DFT results

[HISS] Hf₃WN₄ (space group Cmmm, #65): density of states within about 0.2 eV of the Fermi level = 0.151 states/eV per atom
[revTPSS] RuPd (space group P4/nmm, #129): density of states within about 0.2 eV of the Fermi level = 1.026 states/eV per atom, mean Fermi velocity = 4.617 10⁵ m/s
[vdW-DF-cx] CaAg₂Ga (space group R-3m, #166) (remark: doubtful: it relaxed to a cell whose proportions differ from the given one's by over 8%): density of states within about 0.2 eV of the Fermi level = 0.375 states/eV per atom, mean Fermi velocity = 8.260 10⁵ m/s, shear modulus (Hill average) = 16.75 GPa, Young's modulus (Hill average) = 42.63 GPa, elastic constant C11 = 122.5 GPa, elastic constant C12 = 50.76 GPa
[MS-PBEl] Ta₂Li (space group P2₁/m, #11), at a pressure of 10 GPa (remark: doubtful: the cell isn't fully relaxed): density of states within about 0.2 eV of the Fermi level = 0.859 states/eV per atom
[PBEsol+D3(BJ)] Ge3Si2C (space group I-4m2): density of states within about 0.2 eV of the Fermi level = 0.048 states/eV per atom
[vdW-DF] SrCa₂LaRh (space group P4/mmm, #123), keeping the SrCa₂LaNi lattice: density of states within about 0.2 eV of the Fermi level = 0.790 states/eV per atom
[WC] NbMo5 (space group P4/mmm): density of states within about 0.2 eV of the Fermi level = 0.572 states/eV per atom
[HISS] LaZnSi (space group Imma, #74): density of states within about 0.2 eV of the Fermi level = 0.375 states/eV per atom
[LDA+SOC] YCu₂Al₃ (space group P6/mmm, #191): density of states within about 0.2 eV of the Fermi level = 0.266 states/eV per atom
[N12-SX] PtTe (space group R-3m, #166): density of states within about 0.2 eV of the Fermi level = 0.376 states/eV per atom, mean Fermi velocity = 9.539 10⁵ m/s
[r2SCAN] Ti3W3Si4 (space group Amm2): density of states within about 0.2 eV of the Fermi level = 0.593 states/eV per atom
[HSE06] HfTaNb₂C₄ (space group Cmmm, #65): density of states within about 0.2 eV of the Fermi level = 0.265 states/eV per atom
[r2SCAN+SOC] Hf₂PdH₂ (space group I4/mmm, #139): density of states within about 0.2 eV of the Fermi level = 0.654 states/eV per atom
[r2SCAN] NiSbAs (space group Pmn2₁, #31): density of states within about 0.2 eV of the Fermi level = 0.406 states/eV per atom
[r2SCAN] LiHf₂Ti (space group P4/mmm, #123): density of states within about 0.2 eV of the Fermi level = 0.905 states/eV per atom, mean Fermi velocity = 2.665 10⁵ m/s
[AM05] TiPdS2 (space group R-3m): density of states within about 0.2 eV of the Fermi level = 0.611 states/eV per atom, mean Fermi velocity = 3.377 10⁵ m/s
[WC] Ca₃La₂ (space group R-3m, #166), at a pressure of 8 GPa: density of states within about 0.2 eV of the Fermi level = 1.377 states/eV per atom
[PBEsol] V₄Ni (space group C2/m, #12), (001) biaxial strain, ε = +3%: density of states within about 0.2 eV of the Fermi level = 1.058 states/eV per atom, energy relative to the unstrained cell = 19.93 meV/atom, mean in-plane stress, positive in tension = 8.857 GPa
[LDA] WSTe (space group P-3m1, #164), keeping the HfSTe lattice: density of states within about 0.2 eV of the Fermi level = 0.380 states/eV per atom
[r2SCAN] Nb₄Ni (space group C2/m, #12), keeping the Nb₄Pd lattice: density of states within about 0.2 eV of the Fermi level = 0.990 states/eV per atom
[TPSS] Nb₂AuC (space group P6₃/mmc, #194): density of states within about 0.2 eV of the Fermi level = 0.534 states/eV per atom
[PBEsol] tetrataenite (NiFe): density of states within about 0.2 eV of the Fermi level = 0.631 states/eV per atom, mean Fermi velocity = 4.507 10⁵ m/s, spin polarisation near the Fermi level = -31.57 %, largest spin moment on one atom = 2.598 μB [experiment: Fe0.5Ni0.5 (alloy, Fm-3m): ordered moment = 2.6 μB (for Fe, neutron diffraction and magnetometry)]
[LDA] CdIrF6 (space group R-3): density of states within about 0.2 eV of the Fermi level = 0.873 states/eV per atom, spin polarisation near the Fermi level = -92.15 %, largest spin moment on one atom = 0.664 μB
[LDA] Zr₆Al₂P (space group P-62m, #189): density of states within about 0.2 eV of the Fermi level = 1.072 states/eV per atom